First-principles data

DFT-r2SCAN predicts that La5Ru2Sn (#140) has an ε2 at 0.5 eV excluding the intraband (Drude) term of 64, an ε2 at 0.75 eV excluding the intraband (Drude) term of 35, an ε2 at 1 eV excluding the intraband (Drude) term of 33, an ε2 at 1.25 eV excluding the intraband (Drude) term of 34, an ε2 at 1.5 eV excluding the intraband (Drude) term of 31 and an ε2 at 2 eV excluding the intraband (Drude) term of 25.

DFT-r2SCAN gives Na4Cd3PuO8 (#166) a mh (∥ ab) of 5.6 m0.